tetragonal In4BiTe2 (I4_1/amd, tetragonal), P replacing Te, 1 in 8 | PBEsol | energy of substitution 0.63 eV
orthorhombic Ga8P7As (Fmm2, orthorhombic), Se replacing P (site 3 of 3), 1 in 14 | SevenNet-0 (machine-learned potential) | energy of substitution -0.31 eV
orthorhombic Mg2Ir2Al(100) surface (Immm, orthorhombic), 5.8 Å film | SevenNet-0 (machine-learned potential) | surface energy γ 1.36 J/m^2
tetragonal NbPd2(100) surface (I4/mmm, tetragonal), 5.0 Å film | mBEEF | electronic density of states near the Fermi level (within about 0.2 eV) 0.609 states/eV per atom
monoclinic Pd2Au3Sn2(100) surface (C2/m, monoclinic), 13.8 Å film | PBEsol | surface energy γ 1.08 J/m^2
monoclinic MgCd2Zn5O8 (Pm, monoclinic), neutral Zn-site vacancy (site 2 of 5), 32-atom cell, from the pure elements | PBEsol | E_f 5.39 eV
monoclinic Ba2Ti6O13 (C2/m, monoclinic), Rb replacing Ba, 1 in 4 | r2SCAN | a-axis length 15.17 angstrom | cell parameter along the b axis 3.922 angstrom | unit-cell edge length c 9.099 angstrom | ⟨dNN⟩ (dopant site, 11-fold coordination) 2.992 angstrom | change in cell volume per atom 0.559 %
CsNaTiO3 (Cmcm), Br substituting for O (6-fold site), 1 in 24 | DD-r²SCANH | theoretical E_gap (HOMO-LUMO) 3.966 eV | net spin magnetic moment per cell 1 μ_B | largest atomic spin magnetic moment 0.795 μ_B